DFT results

W2Co2BP (Pmn21), (010) surface, 5.8 Å film
functional: PW91
remark: doubtful: it includes the strain energy of another functional's geometry
surface formation energy: 2.50 J/m²

ullmannite NiSbS
functional: PBEsol
average DOS within approximately ±0.4 eV of the Fermi level: 0.433 states/eV per atom

C49 HfGe2 (001), slab thickness = 5.6 Å
functional: r2SCAN
average DOS within approximately ±0.2 eV of the Fermi level: 0.487 states/eV per atom

simple cubic Ge (001), slab thickness = 10.8 Å
functional: MACE-MPA-0 (machine-learned potential)
surface formation energy: 0.41 J/m²
lab value: Ge (Fd-3m): surface energy 1.06 J/m² ({111} implied)

FeRu (110) (P4/mmm), slab thickness = 3.6 Å
functional: RPBE
remark: doubtful
electron work function: 4.61 eV

InGaTe5 (100) (I-4), slab thickness = 11.9 Å
functional: r2SCAN
calculated E_gap: 1.20 eV

CuAlSiSe4 (I-4), neutral antisite Se on the Si sublattice, cell size N_atoms = 35
functional: PBE
average outward displacement of the defect's nearest neighbors: 0.279 Å
largest host-atom relaxation distance: 0.291 Å

TaVC2 (110) (P4/mmm), slab thickness = 6.5 Å
functional: PBEsol
average DOS within approximately ±0.2 eV of the Fermi level: 0.654 states/eV per atom